First-principles data

PBEsol gives a neutral Nd vacancy defect (v(Nd)) in NdNi2B2C [I4/mmm, no. 139] (30-atom cell) an average outward displacement of the defect's nearest neighbors of 0.034 Å and a maximum atomic displacement in the host lattice of 0.085 Å. HSE06 predicts that a Pb-on-Al substitution (PbAl) in Hf$_3$AlN [Cmcm] (1 of 6 replaced) has an energy of substitution of 0.94 eV. PBEsol predicts that In$_2$Ga$_2$PSb$_3$ [R$\bar{3}$m] has an electronic DOS in a window of about ±0.4 eV centered on the Fermi energy of 0.484 states/eV per atom. r²SCAN gives Mg$_6$CrNiO$_8$ [P4/mmm] a cell length a of 4.236 Å and a c lattice constant of 8.368 Å. r²SCAN predicts that Ti$_4$TaCo$_5$ (1 1 0) [P4/mmm] (8.2 Å slab) (remark: doubtful) has an electronic DOS in a window of about ±0.2 eV centered on the Fermi energy of 0.638 states/eV per atom, a spin polarisation near the Fermi level of 28.41 % and a maximum local spin moment of 1.518 Bohr magnetons. HSE06 gives the neutral Pb vacancy (VPb) in Sr$_3$PbTe$_4$ [P4/mmm] (supercell size: 32 atoms) a calculated max. energy gap near E$_F$ of 1.525 eV and a calculated E$_{LUMO}$ − E$_{HOMO}$ of 0.366 eV. r²SCAN gives Mn$_2$As$_2$O$_7$ (1 1 0) [C2/m] (5.2 Å slab) (remark: not the ground state) an E$_{vac}$ − E$_{CBM}$ of 4.27 eV. r²SCAN predicts that LaPtSbO$_6$ (11$\bar{2}$0) [P312] (7.9 Å slab) has a calculated minimum direct energy gap of 1.048 eV. r²SCAN+D3(BJ)-ATM predicts that a neutral Te antisite on the S site (Te$_{S}$) (site 2 of 7) in W$_3$VS$_7$Te [P3m1] (relative to the pure elements, supercell of 36 atoms) has an E$_{form}$ of 1.47 eV. PBEsol predicts that the (110) surface of Lu2Zr2O7 [C2/m] (10.9 Å film) has a valence band maximum below the vacuum level of 6.60 eV. r²SCAN gives MgCN$_2$ (10$\bar{1}$0) [R$\bar{3}$m] (5.6 Å slab) (remark: doubtful: the cells may differ in a second way, such as a distortion that only some of them made, so their differences needn't come from the stated change) a valence band maximum below the vacuum level of 5.37 eV. AM05 predicts that Cd$_2$OS (1 1 0) [Cmc2$_1$] (7.0 Å slab) (remark: doubtful: it includes the strain energy of another functional's geometry) has a surface energy γ of 0.39 J m-2. HSE06 predicts that a S-on-O substitution (SO) (site 1 of 3) in LaScGeO$_5$ [C2/c] (S doping level: 10%) has a cell length a of 6.856 Å, a cell parameter along the b axis of 9.464 Å, a c lattice constant of 7.978 Å, a mean distance between the dopant and its 3 nearest neighbours of 2.472 Å and a volumetric strain based on volume per atom of 9.642 %. HSE06 predicts that a neutral Co vacancy in a sheet of CoTeMoO6 (36-atom cell) (remark: not the ground state; doubtful) has a calculated max. energy gap near E$_F$ of 1.444 eV. LAK gives the (11-20) surface of HfZr2SiC4 [P3m1] (8.6 Å film) an E$_{vac}$ − E$_{CBM}$ of 2.67 eV. HSE06 gives Ir$_2$BiAsS$_2$ [P2$_1$] a polycrystalline shear modulus in the Voigt-Reuss-Hill approximation of 101.1 GPa, a modulus of elasticity (Hill average) of 250.9 GPa, an energy of mixing ΔE$_{mix}$ (reference states: IrBiS and IrAsS, both in space group P213) of 67.04 meV/atom, a Poisson's ratio (Voigt–Reuss–Hill average) of 0.241, a polycrystalline longitudinal sound velocity of 5.100 km/s and a transverse sound velocity v$_t$ of the polycrystalline aggregate of 2.980 km/s. PBEsol gives CsSmS$_2$ (11$\bar{2}$0) [R$\bar{3}$m] (6.2 Å slab) (remark: doubtful: the average over energy may be far from the value at the Fermi level itself, and can even change the other way) an electronic DOS in a window of about ±0.2 eV centered on the Fermi energy of 2.099 states/eV per atom. HSE06 predicts that the neutral Sc vacancy (VSc) (next to 2 P, 1 S and 3 Sb) in Sc$_4$Sb$_2$PS [P2/m] (supercell size: 32 atoms) has an electronic DOS in a window of about ±0.4 eV centered on the Fermi energy of 0.226 states/eV per atom. PBEsol gives a Zn-on-Pt substitution (ZnPt) in LaPtAl [Pnma] (1 of 8 replaced) an electronic DOS in a window of about ±0.4 eV centered on the Fermi energy of 0.626 states/eV per atom. r²SCAN predicts that a neutral Au vacancy (site 2 of 4) in Mg2MnAu9 [P4/mmm] (24-atom cell) has an electronic DOS in a window of about ±0.4 eV centered on the Fermi energy of 0.298 states/eV per atom, a spin polarisation near the Fermi level of -10.10 %, a M$_{tot}$ per cell of 9.427 Bohr magnetons and a maximum local spin moment of 4.513 Bohr magnetons. r²SCAN predicts that V$_3$Ga$_2$N [P4$_1$32] has a formation energy per atom of -0.69 eV atom⁻¹. r²SCAN gives the neutral Zn vacancy (VZn) (site 2 of 2) in MgHg$_2$Zn$_2$Te$_5$ [Cm] (supercell size: 30 atoms) a calculated max. energy gap near E$_F$ of 0.705 eV and a calculated E$_{LUMO}$ − E$_{HOMO}$ of 0.000 eV. MGGAC predicts that As substituting for O in delafossite CuInO2 [R-3m] (1 in 14) has a M$_{tot}$ per cell of 1.002 Bohr magnetons and a maximum local spin moment of 0.123 Bohr magnetons. HISS gives a vanadium-on-Hf substitution (site 1 of 2) in TiHf$_2$TaSe$_8$ [P2/m] (1 of 4 replaced) a M$_{tot}$ per cell of 1.445 Bohr magnetons and a maximum local spin moment of 1.907 Bohr magnetons.